Q: What does PBEsol on rescaled r2SCAN geometries give for a free-standing 1.82 nm thick (110) film of NiAl [Pm-3m] (9 atomic layers, with 8.6 H atoms/nm² adsorbed in an ordered layer on the top face)?
A: The DOS(E$_F$) normalised by the number of atoms in the conductor is 0.421 states/(eV atom).

Task: estimate the PBE0-D3(BJ)//ωB97X-D3(BJ) result for the gas-phase dissociation SiF2(OSiH3) → SiF(OSiH3) + F (remark: not checked against measurements).
Answer: D_0 4.57 eV

Task: estimate the r2SCAN with semicore states result for an O atom (bonded to 2 In and 1 Ga at 1.84 to 2.18 Å) in a-InGaZnO$_4$ cooled at a rate of 3 × 10¹² K/s (non-defective cell, melt-quench realization 7) (remark: such values missed their lab check; a learned potential made the glass).
Answer: C_Q (e²qQ/h) of ¹⁷O 4.16 MHz

Q: What does DD-PBE0 give for Cu substituting for Si at the Σ13 (510)[001] symmetric tilt grain boundary in diamond-cubic Si (charge 0, one solute atom per 1.51 nm²) (remark: not checked against measurements)?
A: The impurity segregation energy from substitutional solution in bulk silicon, energetically most favourable site (negative if bound) is -0.85 eV.

Task: estimate the ωB97M-V//ωB97X-D3(BJ) result for the gas-phase dissociation Zr(MeCp)Me(OMe)⁺ → Zr(MeCp)Me⁺ + OCH3 (remark: not checked against measurements).
Answer: D(0 K) 4.97 eV

Q: What does r2SCAN-D4//ωB97X-D3(BJ) give for the gas-phase dissociative ionization e⁻ + AlBr3(NHMe2) → AlBr3 + HNMe2⁺ + 2 e⁻ (remark: not checked against measurements)?
A: The 0 K thermochemical limit for the reaction is 9.74 eV.

Task: estimate the LDA result for 4-layer MoSe$_2$ with AbA BcB AbA BcB stacking (sites labeled bottom to top, uppercase for anions, external vertical field D/ε0, upward taken as positive, frozen geometry, potential in the vacuum above minus that below, external linear potential removed) (remark: not checked against measurements).
Answer: electrostatic potential difference at 2 V/nm (above minus below, excluding the applied field's own drop) 4448.9 mV

Task: estimate the r2SCAN result for a Zn atom (bonded to 4 O at 1.91 to 2.03 Å) in amorphous oxide of In and Zn in the atomic ratio 1:5 (non-defective cell, melt-quench realization 1) (remark: such values missed their lab check; a learned potential made the glass).
Answer: ⁶⁷Zn C_Q 22.5 MHz and EFG asymmetry parameter η 0.67

Task: estimate the RPBE on r2SCAN+rVV10 geometries result for one Co atom on free-standing monolayer h-BN with a single N vacancy (remark: not checked against measurements; leaving the opening costs more).
Answer: E$_b$(top→bottom) through the sheet, referenced to the landing site 3.27 eV and energy barrier for penetration through the sheet from below, measured from the landing site 3.27 eV

Task: estimate the HSE06 + Boltzmann transport with a constant relaxation time result for ScPdSn [P-62c] (r2SCAN structure) (remark: the same calculation in r2SCAN missed its lab check on Hall coefficients for a constant mean free path; a component's sign depends on the scattering that is assumed; so anisotropic that a polycrystal's value can lie far from the mean).
Answer: ordinary low-field Hall coefficient R$_H$ for B ∥ a at 295 K (negative for electrons) -7.70 ×10⁻¹⁰ m³/C, low-field ordinary Hall coefficient R$_H$ at 295 K for B ∥ c 11.1 ×10⁻¹⁰ m³/C and ordinary R$_H$ at 295 K (low-field limit, directional average, negative if electron-like) -1.44 ×10⁻¹⁰ m³/C

Q: What does r2SCAN give for F_O in amorphous Ga-Zn oxide (Ga:Zn = 1:1) (on O site, pre-defect bond distances 1.91 Å to Ga and 1.98/2.00/2.02 Å to Zn, E$_C$ − E$_F$ = 0, w.r.t. ½F$_2$ and ½O$_2$) (remark: a learned potential made the glass; not checked against measurements; one site in one model)?
A: The formation energy of the defect in the +1 charge state is -0.86 eV.

Q: What does transition-state theory on optB88-vdW//r2SCAN+rVV10 give for bis(cyclopentadienyl)ruthenium adsorbed on a full inhibitor layer of (dimethylamino)trimethylsilane (bound by SiMe3(NMe2) + H* → SiC3H9* + C2H7N; 2.8 per nm²), less one molecule per cell, on a-SiO$_2$ with an OH site density of 4.1 sites/nm² (surface cell area 1.45 nm²) (remark: not checked against measurements; one patch of a glass that a learned potential made; the slab has a lower form; with estimated vibrations)?
A: The Arrhenius activation energy of molecular desorption at 250 °C is 0.79 eV, the log10 of the first-order rate constant for molecular desorption in s⁻¹ at 150 °C is 6.9, the log10 of the first-order rate constant for molecular desorption in s⁻¹ at 250 °C is 8.7 and the log10 of the first-order rate constant for molecular desorption in s⁻¹ at 350 °C is 9.9.

Q: What does r2SCAN ΔSCF on r2SCAN+rVV10 geometries give for a B atom (in BCl2; bonded to 2 Cl, and to 3 Mo of the surface) of the adsorbed product of the step BCl3 → BCl2* + Cl* on adsorbate-free Mo(110) (0.89 nm⁻² coverage) (remark: its lab check passed, but had no case like this; the product may have lower forms)?
A: The B 1s BE (vs. E$_F$, one-point calibration to experiment) is 189.66 eV.

Task: estimate the r2SCAN+rVV10 result for the reaction Ga(CH3)3(g) + H* → Ga(CH3)2* + CH4(g) (exchange with a surface group; the molecule's C atom bonds to the surface group's H atom, and the rest of the molecule stays on the surface) at a surface Al atom on H-covered (0001) surface of AlN (H on 3 of every 4 surface atoms, 1.00 nm² slab cell) (remark: other bonds change too).
Answer: d(C–H) at the TS (bond formed) 1.39 Å, TS bond length of the Ga–C bond that is cleaved 2.22 Å, TS bond length of the Al–H bond that is cleaved 2.04 Å and lower bound on the TS imaginary frequency 1244 cm^-1

Task: estimate the HISS + transition-state theory with a kT/h prefactor result for a Si dangling bond with two Ge back bonds and one O back bond near the interface between a HfO$_2$/SiO$_2$ stack and Si$_{0.75}$Ge$_{0.25}$(001) strained to the Si lattice constant (0.4 Å into the Si0.75Ge0.25 from interface 4, the lower (001) face of Si0.75Ge0.25 against SiO2, total charge 0, reaction: Si-H + H′2 → Si-H′ + HH′) (remark: one path at one site in one model; the reactants have a lower arrangement; the same calculation in HSE06 missed its lab check).
Answer: log10(k$_{forward}$ [s⁻¹]), ZPE included, at 125 °C -9.9 and log10(k$_{forward}$ [s⁻¹]), ZPE included, at 400 °C -0.4

Q: What does r2SCAN give for cubic W [Im-3m, no. 229] ([221] tensile deformation with full transverse and shear relaxation)?
A: The ε$_{trans}$ (⊥ load, ⊥ [1-10]) at ε$_{axial}$ = +30% is -9.8 %.

Q: What does r2SCAN give for an O atom (bonded to 2 In and 1 Ga; 3.00 Å from the defect) at an O vacancy (charge +2; the missing O was bonded to 3 In; nearest metals In at 1.9 Å, In at 2.2 Å, In at 2.6 Å, In at 3.5 Å and In at 3.7 Å) in amorphous In-Ga-Zn oxide (In:Ga:Zn = 10:1:1) (remark: such values missed their lab check; a learned potential made the glass; the structure isn't a minimum in HSE06; includes a lasting rearrangement of the glass)?
A: The C_Q (e²qQ/h) of ¹⁷O is 5.99 MHz and the EFG asymmetry parameter η is 0.46.

Task: estimate the PBE0-D3(BJ)//ωB97X-D3(BJ) result for gaseous BO(OH) (name: hydroxooxoboron) (remark: not checked against measurements).
Answer: IP_vert 12.22 eV and adiabatic ionization energy 11.79 eV

Task: estimate the scalar-relativistic r2SCAN result for the isolated neutral Nb–Xe diatomic system (lowest-energy spin-unrestricted solution found).
Answer: mean-square total spin ⟨S²⟩ at a distance of 1.4 Å 8.78, mean-square total spin ⟨S²⟩ at a distance of 1.5 Å 8.77, mean-square total spin ⟨S²⟩ at a distance of 1.6 Å 8.76, mean-square total spin ⟨S²⟩ at a distance of 1.8 Å 8.76, mean-square total spin ⟨S²⟩ at a distance of 2 Å 8.76 and mean-square total spin ⟨S²⟩ at a distance of 2.2 Å 8.76

Q: What does optB88-vdW//rev-vdW-DF2 give for cyclo[CH(SiI2)CHCHCHCH] adsorbed on Si-terminated TaSi2(10-12) (remark: the same calculation in rev-vdW-DF2 missed its lab check; some starts fell apart, so it may be short-lived)?
A: The E$_f$ (vs. HI(g), SiH$_4$(g), CH$_4$(g), H$_2$(g)) is 2.42 eV.

Q: What does HSE06 give for H on P's site in zinc-blende AlP [F-43m] (neutral, H relaxed off the site, like an interstitial beside a vacancy)?
A: The on-site IFC of H (softest axis) is 1.6 eV/Å², the intermediate principal value of the onsite force-constant tensor Φ$_{ii}$ of the hydrogen atom is 1.8 eV/Å² and the on-site spring constant k$_{max}$ of hydrogen in the direction of greatest stiffness is 5.7 eV/Å².

Q: What does ωB97M-V//ωB97X-D3(BJ) give for gaseous SiH(NiPr2) (name: (diisopropylamido)hydridosilicon) (remark: more diffuse functions might bind the anion more)?
A: The Si 3p character of the added electron's orbital in the geometry-optimised anion is 82 %, the N 2p character of the added electron's orbital in the geometry-optimised anion is 11 %, the portion of the geometry-optimised anion's extra-electron orbital falling outside the shells occupied in the free atoms is 6 % and the RMS radius of the excess-electron orbital in the relaxed anion is 2.4 Å.

Q: What does ωB97X-D3(BJ) give for gaseous Be(OH) (name: hydroxoberyllium)?
A: The Be partial atomic charge (Hirshfeld) is 0.23 e, the Hirshfeld charge on the OH ligand is -0.23 e, the Hirshfeld spin density on Be is 0.97 and the Hirshfeld spin population of the OH ligand is 0.03.

Task: estimate the HSE06+D3(BJ) result for an S vacancy near the interface of h-BN on monolayer MoS2 (1.5 Å into the monolayer MoS2 from interface 2, at a site bonded to 3 Mo) (remark: one site in one model; includes a wider rearrangement of the stack; not converged with the cell's size; a broken-symmetry spin state; this method missed its lab check).
Answer: U_eff = E(q+1) + E(q−1) − 2E(q) at q = 0 1.42 eV and U_eff = E(q+1) + E(q−1) − 2E(q) at q = -1 0.72 eV

Task: estimate the rev-vdW-DF2 result for the reaction Mo(N(CH3)2)2(NH3)* → Mo(N(CH3)2)2(NH2)* + H* on Mo/N-terminated β-Mo2N(001) (remark: this method puts whole depositions too far uphill).
Answer: ΔE of reaction with adsorbates at infinite separation -0.21 eV

Q: What does r2SCAN+rVV10 give for one layer of pseudomorphic Ir on Rh(111) (remark: the program warned about an electronic state; the slab's magnetism may be an artefact; the added element's arrangement is assumed)?
A: The workfunction is 5.6 eV.

Q: What does rev-vdW-DF2 give for AlH$_3$(N(CH$_3$)$_3$)/Ni(111) (remark: this method missed its lab check)?
A: The E$_{ads}$ (negative if bound) is -2.93 eV and the E$_f$ (vs. Al(s), CH$_4$(g), NH$_3$(g), H$_2$(g)) is -0.33 eV.

Task: estimate the r2SCAN result for interstitial Cl in TiSi2 [Fddd] (most stable site, Cl takes a site of Si and pushes that atom out, Cl next to 5 Ti and 10 Si, host Si displaced off the lattice sites).
Answer: ħω_min of the three Cl normal modes (frozen host) 27 meV, intermediate ħω of the three localized Cl modes in a rigid host lattice 27 meV and highest of the three localised-mode energies of chlorine (frozen host) 30 meV

Task: estimate the scalar-relativistic CCSD(T) result for an isolated pair of neutral Sr and Ta atoms (lowest electronic state found, classical scattering by the repulsive part of the potential, by centre-of-mass energy) (remark: not checked against measurements; less sure, as one determinant describes the pair poorly).
Answer: momentum-transfer cross section at 100 eV 5.10 Å², momentum-transfer cross section at 300 eV 3.25 Å² and momentum-transfer cross section at 1000 eV 1.83 Å²

Q: What does LAK on r2SCAN geometries give for Ga-substituted 3C-SiC (F-43m) at a doping level of 3.0×10²¹ atoms/cm³ (6.25% of C lattice positions) (periodically repeated neutral dopants, lattice constants fixed at the undoped r2SCAN values, no SOC) (remark: not checked against measurements; its carriers are neither clearly free nor bound; the valence band edge is ill-defined)?
A: The calculated mean energy of the second-lowest minority-spin impurity band in the gap (above the valence band edge) is 1.16 eV, the calculated bottom of the second-lowest minority-spin impurity band in the gap (above the valence band edge) is 0.80 eV, the calculated top of the second-lowest minority-spin impurity band in the gap (above the valence band edge) is 1.53 eV, the filling of the second-lowest minority-spin impurity band in the gap is 63 %, the share on Ga of the second-lowest minority-spin impurity band in the gap is 30 % and the fraction of the second-lowest minority-spin in-gap impurity band localized on the neighbors of Ga is 26 %.

Q: What does r2SCAN ΔSCF on r2SCAN+rVV10 geometries give for a Cl atom (in Al2Cl5; bonded to 2 Al) of reacted Al2Cl6 (split into Al2Cl5 (on Cu) and Cl (on Cu)) on adsorbate-free Cu(111) (1.14 nm⁻² coverage) (remark: its lab check passed, but had no case like this; other products may be lower)?
A: The Cl 2p3/2 BE (vs. E$_F$, one-point calibration to experiment) is 199.78 eV.

Task: estimate the RPBE ΔSCF on r2SCAN+rVV10 geometries result for a C atom (bonded to 2 O and C) of intact adsorbed EtCOOH on bare TiN(100) surface (0.86 nm⁻² coverage) (remark: its lab check passed, but had no case like this; at best metastable, as a reacted form is lower).
Answer: C 1s BE (vs. E$_F$, one-point calibration to experiment) 287.46 eV